Simulation summary

GGA-PBEsol predicts that the point defect As_In^0 (next to 4 As) in Ga2In2PAs3 (space group R3m) (supercell of 32 atoms) (remark: doubtful) has a net spin moment of the cell of 0.140 μB and a largest spin moment on one atom of 0.024 μB.
GGA-PBE gives the (10-10) facet of Ga2InScO6 (space group P-3m1) (film thickness 5.7 Å) (remark: doubtful: it includes the strain energy of another functional's geometry) a surface energy of 0.82 J/m2.
r2SCAN+D3(BJ) gives Sn2In2Au5Ag7 (space group I-42m) (remark: doubtful: it includes the strain energy of another functional's geometry) an energy of mixing from Ag6InSn and Au6InSn in the P4/mmm structure of -43.08 meV/atom.
LDA gives a sheet of NbWS2Se2 (space group Pm) (2 layers) a work function of 5.84 eV.
In experiments on Si0.5Ge0.5 (alloy, amorphous), the optical gap is 1.45 eV (film, hydrogenated a-Si,Ge:H, about 50 at.% Ge, glow discharge, Tauc plot). RPBE predicts that SiGe (space group R3m) has a calculated widest gap near the Fermi level of 0.529 eV and a calculated gap between filled and empty levels of 0.529 eV.
PBE+D3(BJ) gives the point defect V_Se^0 (site 1 of 3) in a sheet of Ge2SSe3 (36-atom simulation cell, with respect to the elemental phases) a defect formation energy of 0.17 eV.
revPBE predicts that the (100) surface of WGeSi (space group I4mm) (4.9 Å film) has a work function of 4.66 eV.
r²SCAN predicts that ZrHfSrBaO6 (space group C2/c) has an energy of formation of -3.69 eV/atom.
GGA-PBE predicts that the (111) facet of Ni (film thickness 8.1 Å) has a net moment of 0.67 μB/atom.
LDA gives a sheet of PbSe (space group Cmcm) (1 layer) an ionization energy of 4.62 eV.
GGA-PBEsol gives the (010) facet of AlGaInP3 (space group Cm) (film thickness 5.9 Å) an ionization energy of 5.46 eV.
GGA-PBE predicts that AgK3 (space group Pm-3m) has a density of 1.930 g/cm³, a mean distance to the nearest neighbour of 4.091 Å, a lattice constant a of 5.786 Å, a mean distance from K to its 12 nearest neighbours of 4.091 Å and a mean distance from Ag to its 12 nearest neighbours of 4.091 Å.
GGA-PBE predicts that the (10-10) facet of Ta2NbO6 (space group P-3m1) (film thickness 9.4 Å) has a surface energy of 0.45 J/m2.
SevenNet-0 (machine-learned potential) gives the point defect Ge_i^0 in GeSi5 (space group P3m1) (36-atom cell, Ge-rich growth conditions) a defect formation energy of 2.47 eV.
rev-vdW-DF2 predicts that SnBiSbTe4 (space group R3m) has a lattice constant a of 4.406 Å, a lattice constant c of 41.66 Å, a density of 6.827 g/cm³, a mean distance to the nearest neighbour of 3.104 Å and a mean spacing of the layers of 13.89 Å.
r²SCAN gives a slab cut parallel to the (001) plane of Au (thickness: approx. 12 Å) a work function of 4.90 eV.